DFT results

Calculations on LaNi2P2 in I4/mmm with r2SCAN meta-GGA (remark: doubtful: it includes the strain energy of another functional's geometry) yield a ΔHf of -1.05 eV per atom.